Calculated properties

At the PET-OMAD-S (machine-learned potential) level, C14 TaCr₂ ((11-20) in-plane biaxial strain of -1.2%) shows an energy relative to the unstrained cell of 2.030 meV/atom and a mean in-plane stress, positive in tension of -2.158 GPa.
According to PET-OMat-S (machine-learned potential), Ag₅Pb₂O₆ in P-31m, no. 162 (strained +4.5% in shear between [0001] and [11-20]) has an energy relative to the unstrained cell of 0.970 meV/atom and a shear stress of 0.429 GPa.
According to SCAN, tetragonal hafnium dioxide (strained +4.5% in shear between [100] and [001]) has an energy relative to the unstrained cell of 0.610 meV/atom and a shear stress of 0.830 GPa.
At the EAM (force field) level, Mo₆PtAl in Pm-3, no. 200 (ε_biax = +1.6% in the (110) plane, all other strains zero) shows an energy relative to the unstrained cell of 13.38 meV/atom and a mean in-plane stress, positive in tension of 8.031 GPa.
According to EAM (force field), TaMo5 in Cmmm (+2% biaxial strain in the (001) plane, other dimensions held) has an energy relative to the unstrained cell of 22.13 meV/atom and a mean in-plane stress, positive in tension of 10.58 GPa.
According to DFT-PBE, Au₃Cu₂Ag₃ in P-4m2, no. 115 ((001) in-plane biaxial strain of +1.5%) has an energy relative to the unstrained cell of 1.854 meV/atom and a mean in-plane stress, positive in tension of 1.199 GPa.
At the DFT-PBEsol level, bct Sn in I4/mmm (+2.4% biaxial strain in the (110) plane) (remark: doubtful) shows an energy relative to the unstrained cell of 5.638 meV/atom.
According to PET-OMat-S (machine-learned potential), a 2D sheet of BiSb₅Te₉ (+2% uniaxial strain along the shortest lattice vector) has an energy relative to the unstrained cell of 1.941 meV/atom and a uniaxial stress, positive in tension of 0.897 N/m.
According to PET-OMat-S (machine-learned potential), MgCdCu2O4 in Pm (+1.2% shear strain between [010] and [100]) has an energy relative to the unstrained cell of 0.155 meV/atom and a shear stress of 0.294 GPa.
At the DFT (LDA) level, gallium(II) selenide in I4/mcm, no. 140 (ε_[110] = -2.4%, uniaxial) shows an energy relative to the unstrained cell of 2.740 meV/atom and a uniaxial stress, positive in tension of -1.607 GPa.
At the GFN1-xTB (tight binding) level, wurtzite Si₀.₅Ge₀.₅ in P6₃mc, no. 186 ((11-20) in-plane biaxial strain of -1.2%) shows an energy relative to the unstrained cell of 3.166 meV/atom and a mean in-plane stress, positive in tension of -1.829 GPa.
According to DFT (r2SCAN), Ir₂TlPb₂ in P-3m1, no. 164 (ε_[0001] = +1.2%, uniaxial) (remark: doubtful: it includes the strain energy of another functional's geometry) has an energy relative to the unstrained cell of 0.659 meV/atom.
At the optB88-vdW level, xenotime YPO4 in I41/amd (+6.75% shear strain between [100] and [001]) shows an energy relative to the unstrained cell of 12.82 meV/atom and a shear stress of 5.030 GPa.
According to DFT (r2SCAN), ordered AlAs₀.₅Sb₀.₅ in R3m, no. 160 (+2% axial strain along [11-20] at fixed cross-section) has an energy relative to the unstrained cell of 3.722 meV/atom and a uniaxial stress, positive in tension of 2.255 GPa.
According to revPBE, layered lithium cobaltate in R-3m, no. 166 (+4.5% axial strain along [0001] at fixed cross-section) has an energy relative to the unstrained cell of 10.14 meV/atom and a uniaxial stress, positive in tension of 8.740 GPa.
According to PET-OMat-S+D3(BJ) (machine-learned potential), Ga3AlP2As2 in Cm (+1.5% uniaxial strain along [001], other dimensions held) has an energy relative to the unstrained cell of 2.160 meV/atom and a uniaxial stress, positive in tension of 2.106 GPa.
At the r2SCAN+rVV10 level, In₂NP in Pmc2₁, no. 26 (ε_[100] = +2%, uniaxial) shows an energy relative to the unstrained cell of 2.893 meV/atom and a uniaxial stress, positive in tension of 2.308 GPa.
According to MACE-MPA-0 (machine-learned potential), Pt₂CuAl in P4/mmm, no. 123 (ε_[110] = +3%, uniaxial) has an energy relative to the unstrained cell of 7.745 meV/atom and a uniaxial stress, positive in tension of 5.432 GPa.
At the PET-OMAD-S (machine-learned potential) level, Pb₃SnSeTe₃ in P4/mmm, no. 123 (+1% axial strain along [110] at fixed cross-section) shows an energy relative to the unstrained cell of 1.078 meV/atom and a uniaxial stress, positive in tension of 1.071 GPa.
At the PET-OMat-S (machine-learned potential) level, ferroelectric orthorhombic zirconium oxide ((100) in-plane biaxial strain of -2.4%) shows an energy relative to the unstrained cell of 16.57 meV/atom and a mean in-plane stress, positive in tension of -9.416 GPa.
According to PET-OMAD-S (machine-learned potential), TiNiGeSi in Pmn2₁, no. 31 (strained +6.75% in shear between [001] and [100]) has an energy relative to the unstrained cell of 7.845 meV/atom and a shear stress of 2.881 GPa.
At the SevenNet-l3i5 (machine-learned potential) level, thorium brannerite (ThTi₂O₆) (ε_[001] = +2%, uniaxial) shows an energy relative to the unstrained cell of 3.303 meV/atom and a uniaxial stress, positive in tension of 3.949 GPa.
According to DFT-PBE, Hf₅CuSn₃ in P6₃/mcm, no. 193 ((0001) in-plane biaxial strain of +1%) (remark: doubtful: it includes the strain energy of another functional's geometry) has an energy relative to the unstrained cell of -7.356 meV/atom.
At the Stillinger-Weber (force field) level, ordered ZnS₀.₇₅Se₀.₂₅ in Pm, no. 6 (+1.5% axial strain along [001] at fixed cross-section) shows an energy relative to the unstrained cell of 1.813 meV/atom and a uniaxial stress, positive in tension of 1.890 GPa.
According to rigid-ion Morse (force field), SnGe₂SiO₈ in Cmmm, no. 65 (ε_[100] = -1%, uniaxial) has an energy relative to the unstrained cell of 1.339 meV/atom and a uniaxial stress, positive in tension of -4.451 GPa.
At the DFT-PBEsol level, Bi₄AsO₄I in C2/m, no. 12 (ε_[100] = +0.75%, uniaxial) shows an energy relative to the unstrained cell of 0.314 meV/atom and a uniaxial stress, positive in tension of 0.685 GPa.
According to PET-MAD-S 1.6 (machine-learned potential), Sr₂Hg₄CdIn in R-3m, no. 166 (ε_[1-100] = -0.8%, uniaxial) has an energy relative to the unstrained cell of 0.095 meV/atom and a uniaxial stress, positive in tension of -0.178 GPa.
At the DFT-PBE level, Ba₂SnTiO₆ in P4/mmm, no. 123 (ε_[100] = +1%, uniaxial) shows an energy relative to the unstrained cell of 0.872 meV/atom and a uniaxial stress, positive in tension of 1.957 GPa.
According to DFT-PBEsol, ordered Ba₀.₂₅Sr₀.₇₅F₂ in R-3m, no. 166 ((0001) in-plane biaxial strain of -0.5%) has an energy relative to the unstrained cell of 0.452 meV/atom and a mean in-plane stress, positive in tension of -0.574 GPa.
According to MACE-MPA-0 (machine-learned potential), ordered InAs₀.₆Sb₀.₄ in I-4m2, no. 119 ((001) in-plane biaxial strain of -0.8%) has an energy relative to the unstrained cell of 0.634 meV/atom and a mean in-plane stress, positive in tension of -0.395 GPa.
At the PET-OMat-S (machine-learned potential) level, Mg₆As₃Bi in R-3m, no. 166 ((0001) in-plane biaxial strain of +1.5%) shows an energy relative to the unstrained cell of 1.934 meV/atom and a mean in-plane stress, positive in tension of 0.904 GPa.
According to PET-OMAD-S (machine-learned potential), ordered HgS₀.₂₅Se₀.₇₅ in P3m1, no. 156 ((0001) in-plane biaxial strain of +2.4%) has an energy relative to the unstrained cell of 8.179 meV/atom and a mean in-plane stress, positive in tension of 1.914 GPa.